At the VASP (PBE) level, 60 nm of Ge with 4×10²⁰ cm⁻³ Ga on 1×10¹⁷ cm⁻³ P, after 0.03 s at 800 °C shows an active surface doping concentration of 36.6 10¹⁹ cm⁻³.
According to VASP (LDA), 15 nm of germanium doped to 3×10²⁰ cm⁻³ with gallium over a background antimony concentration of 1×10¹⁷ cm⁻³ following a 200 s anneal at 700 °C has an active surface doping concentration of 16.1 10¹⁹ cm⁻³.
At the r²SCAN solubility by mass action in a pair-diffusion simulation level, 34 nm As-doped Si (4×10²⁰ cm⁻³) on B-doped Si (5×10¹⁸ cm⁻³) after annealing at 1250 °C for 0.007 s with 3 times the interstitial concentration shows an active surface doping concentration of 22.1 10¹⁹ cm⁻³.
At the r²SCAN solubility by mass action in a pair-diffusion simulation level, 30-nm-thick silicon film containing 1×10²¹ phosphorus atoms/cm³ on a wafer with 1×10¹⁷ boron atoms/cm³ after heat treatment at 1250 °C for 0.0025 seconds shows an active surface doping concentration of 33.8 10¹⁹ cm⁻³.